* EtCpH adsorbed on Rh(211), EtCpH: 1-ethylcyclopentadiene: rev-vdW-DF2 d(C_ads–Rh_surf), shortest 2.14 Å, longest C-C bond length in the adsorbate 1.53 Å